Computed values

formula  space group  method  D(E_F) [per eV per atom]
Hf5 Pd1 Rh4  P4/mmm  r²SCAN  0.71
La3 Sb2 Se1  Immm  r2SCAN+rVV10  0.34
Al1 Ga1 Ta6  R-3  r²SCAN  1.02
Ca2Ag3Al  Fmmm  r²SCAN  0.65
Ca1 Ga9 Y2  P4/mmm  r²SCAN  0.46
Ca3 Ga8 Ni3  Immm  r²SCAN  0.35
B1 Ba2 Ge2 Ir2  C2/m  r²SCAN  0.33
Hf3 N1 Ti1  C2/m  r²SCAN  0.96
Co1 Cr5 Ir6  Immm  r²SCAN  0.77
Ru1 Ta1  P4/mmm  r²SCAN  0.92
Au2 La2 Ni15  R-3m  r²SCAN  1.16
Bi2 Co1 O8 Sb1  Cmmm  r2SCAN+U  0.13
ScPd5Ge  P4/mmm  r²SCAN  0.17
Hf1 Nb1 Se4  C2/m  r2SCAN+rVV10  0.39
Ni2 Rh1 Te3  P2_1/m  r2SCAN+rVV10  0.69
Ir1 Rh1 V1 Zn1  F-43m  r²SCAN  0.85
Bi3Te2Se2  C2/m  r2SCAN+rVV10  0.36
Ag4 Pd2 Sc3  C2/c  r²SCAN  0.51
In6 La1 Zr1  P4/mmm  r²SCAN  0.36
LaPdPtIn  P-3m1  r²SCAN  0.48
Ag1 Fe1 Zn2  P4/mmm  r²SCAN  0.40
Fe3AuAl4  P4/mmm  r²SCAN  0.61
Cs4 La3 Pa1 S8  R-3m  r2SCAN+rVV10  0.48
Fe1 Ga4 Mg1  Pmma  r²SCAN  0.24
Ag1 Rh1 Sc2  P4/mmm  r²SCAN  0.69
Cu5 La1 Sc4  P4/mmm  r²SCAN  0.64
Ag3 Pt1 Y4  Pmm2  r²SCAN  0.68
Ba8Au2Ga  Cm  r²SCAN  0.90
Ag1 In4 Sr5  P4/mmm  r²SCAN  0.54
Zr6Ti4Al3Sb3  P-62m  r²SCAN  0.52
In1 Sc1 Sn1  P2_1/c  r²SCAN  0.37
Ag6 Mg5 Zn1  Immm  r²SCAN  0.24